DFT results

clean Ru(0001), reaction C2F3O2* → C2F3O* + O* at a full inhibitor layer of CF3COOH (bound by CF3COOH → C2O2F3* + ½ H2; 6.3 per nm²), supercell area of 1.57 nm² | transition-state theory on optB88-vdW//r²SCAN+rVV10 (remark: r2SCAN+rVV10 missed its lab check on layers' densities and losses; the products may lie far above their lowest places) | log10 of the rate constant of the reverse reaction in s⁻¹ at 250 °C: 9.5
a-Al2O3 with a surface OH coverage of 7.2 per nm², reaction O-H* + Hf(OtBu)4 → O-Hf(OtBu)3* + tBuOH (Hf(OtBu)4 = tetrakis(tert-butoxo)hafnium), at a gas pressure of 10 Pa, in a 2.22 nm² simulation cell | transition-state theory on ωB97M-V//r²SCAN+rVV10 (remark: r2SCAN+rVV10 missed its lab check on sticking probabilities; an approximate top, which may be no true saddle; one patch of a glass that a learned potential made; other bonds change too; the slab has a lower form) | log10 of the rate constant of the reverse reaction in s⁻¹ at 250 °C: 9.6 | base-10 logarithm of the reactive sticking coefficient, 250 °C: 0.0